{"formula": "bare Cu(111) surface", "case": "reaction Hf(OiPr)4 → C12H27HfO4* + H* (by C-H scission; Hf(OiPr)4 = tetraisopropoxohafnium) at a full inhibitor layer of butanethiol (bound by BuSH → C4H9S* + ½ H2; 6.1 per nm²), 1.48 nm² cell, gas at 10 Pa", "xc": "transition-state theory on r2SCAN+rVV10", "remark": "not checked against measurements; a surface atom is drawn up, over an unknown barrier; from a constrained structure, not a true saddle; the final products' energy is unknown; with estimated vibrations", "log10 of net reaction events per site per second at 150 °C, disregarding competing reactions": -39.5, "log10 of net reaction events per site per second at 250 °C, disregarding competing reactions": -32.8, "log10 of net reaction events per site per second at 350 °C, disregarding competing reactions": -28.2}
{"formula": "half-Heusler MgPdSb", "case": "r2SCAN structure", "xc": "PBEsol + Boltzmann transport with a constant relaxation time", "remark": "the same calculation in r2SCAN missed its lab check on Hall coefficients for a constant mean free path", "295 K ordinary Hall coeff. (low field, − for electrons, + for holes) [×10⁻¹⁰ m³/C]": 1.58}
{"formula": "reactant complex of the gas-phase ligand exchange Ru(EtCp)(dmpd) + AlH3 → RuH(dmpd) + AlH2(EtCp)", "case": "singlet; dmpd: 2,4-dimethylpentadienyl", "xc": "ωB97X-D3(BJ)", "ΔS with respect to the free reactants at 298 K and 1 bar [J/(mol K)]": -162.5, "Ru···Al separation in the additional bonding contact between the reactants [angstrom]": 2.75, "Mayer bond order of the additional Ru–Al bond between the two reactants": 0.32, "net charge of the first reactant fragment from Hirshfeld population analysis [e]": 0.42}
{"formula": "h-BN-like ZnO with 2.08% Ti and 2.08% compensating vacancies on the cation sublattice, constrained to be planar", "case": "stress-free, one quasi-random Zn46TiO48 cell", "xc": "HSE06 on r2SCAN+rVV10 geometries", "remark": "this method missed its lab check", "computed E_g (counting any defect levels) [eV]": 2.56}